First-principles data

compound & system & functional & remark & result \\
\hline
reaction Ru(C6H6)(chd)* → Ru(cyclo[CCHCHCHCHCH])(chd)* + H* on Al/Ru-terminated RuAl(110) & chd: 1,3-cyclohexadiene & r2SCAN+rVV10//rev-vdW-DF2 & the same calculation in rev-vdW-DF2 missed its lab check; the slab's lower magnetic state isn't used & barrier height from the adsorbed reactant to the transition state 0.20 eV; apparent activation barrier, referenced to the gas-phase reactant -1.07 eV \\
gaseous Si(OMe)3(Me-amd) & name: (N,N'-dimethylacetamidinato)trimethoxysilane & binary-encounter-Bethe (BEB) theory on G0W0 levels//ωB97X-D3(BJ) & not checked against measurements & peak position of the electron-impact ionization cross section 78 eV \\
zero-bias junction of FE Hf$_{0.5}$Zr$_{0.5}$O$_2$(001) (Pca2_1) with Ti-terminated TiN(111) on both sides & 8 cation planes thick, ordered alloy, rock-salt TiN strained to fit the film, abrupt single-domain model, polarization counted from cubic fluorite, with Hf in place of all the outermost cations at its top interface, polarized toward the top interface & RPBE on r2SCAN+rVV10 geometries & the same calculation in HSE06 missed its lab check & E$_C$ − E$_F$ at the interface that the polarisation points away from 0.80 eV; electron injection barrier at the electrode to which the polarization points 0.89 eV; hole barrier height for polarization directed away from the interface 3.38 eV; E$_F$ − E$_V$ at the interface that the polarisation points towards 3.29 eV \\
OH-terminated α-cristobalite SiO$_2$(101) with 4.9 single Si-OH groups per nm² & band of the wag of CH2 bonded to two C (mixed with the twist of CH2 bonded to two C; C-C stretch of CH2 bonded to two C; the lower in wavenumber of 2 such; one mode per cell) at the reacting site after the step Ru(chd)(CO)3 → Ru(chd)(CO)2* + CO (chd = 1,3-cyclohexadiene), cell area 1.6 nm² & DFT-PBEsol & not checked against measurements; the product may have lower forms & absolute IR intensity A per cell (E-field perpendicular to the surface) 0.9 km/mol \\
HBr/a-Al$_2$O$_3$ (coverage 9.9 nm⁻², clean starting surface) & 1.11 nm² surface cell & r2SCAN+rVV10 & a rebuilt layer, which a real surface needn't reach; one patch of a glass that a learned potential made & initial mean Bader charge on lifted surface O with 1 bonds to added H -1.69 e; average Bader charge after modification on lifted surface O bonded to 1 added H -1.53 e; average length on the unmodified surface of the back bonds to Al that stay intact, for surface O later lifted and bonded to 1 added H 1.685 Å; mean intact O–Al back-bond length after modification for a raised surface O atom bound to 1 added H 1.834 Å \\
Al(Me-amd)I2 on the Al-terminated NiAl(100) surface & Me-amd: N,N'-dimethylacetamidinate & optB88-vdW//rev-vdW-DF2 & the same calculation in rev-vdW-DF2 missed its lab check; a bond is so stretched that an adsorbate may be little more than its pieces & adsorption energy (negative values indicate binding) -3.82 eV; formation energy w.r.t. Al(s) + CH$_4$(g) + NH$_3$(g) + HI(g) + H$_2$(g) -2.95 eV \\
amorphous phase of In-Ga-Zn-O with 2:1:2 cation stoichiometry & O atom (bonded to 1 In and 3 Zn; 3.81 Å from the defect) at two interstitial H from a split H2 (charge 0; as one H on metal and a hydroxyl; the metals nearest to either H are In at 1.9 Å, Zn at 2.4 Å, Zn at 2.4 Å, Zn at 2.5 Å and Zn at 2.5 Å) & DFT (r2SCAN) & such values missed their lab check; a learned potential made the glass & nuclear quadrupole coupling constant C_Q of ¹⁷O 1.11 MHz; quadrupole asymmetry parameter η 0.73 \\
Al(Me-amd)(CH3) adsorbed on Al/Cu-terminated θ-CuAl2(101) & Me-amd: N,N'-dimethylacetamidinate & rev-vdW-DF2 & - & d$_{min}$(Al–Cu), adsorbate Al to surface Cu 2.37 Å; shortest Al(adsorbate)–Al(surface) bond length 2.91 Å; d$_{min}$(N–Al), adsorbate N to surface Al 2.07 Å; largest Al-C bond length inside the adsorbate 2.46 Å; largest Al-N bond length inside the adsorbate 2.07 Å; largest C-N bond length inside the adsorbate 1.48 Å \\